Computed values

* YScAl2Ga2N6 [Pmm2, no. 25]: PBE CBM effective mass 0.34 m_0
* ScInGaN3 [P3m1, no. 156]: LDA CBM effective mass 0.36 m_0
* CdAlGaS4 [C2, no. 5]: PBEsol CBM effective mass 0.23 m_0
* Cs5RbO6 [Imm2]: PBEsol CBM effective mass 0.57 m_0